Computed values

Calculations on rhombohedral Co1 Cu1 (R-3m, #166) with DFT (PBEsol) yield a DOS within ~0.2 eV of E_F of 0.969 states/eV per atom, a Fermi velocity averaged over the Fermi surface of 3.458 10⁵ m/s, a spin polarisation of the electronic states near the Fermi level of -64.36 %, a largest local spin magnetic moment μ_spin of 1.575 μ_B and a relative energy vs. the C2/m polymorph of 2.38 meV per atom.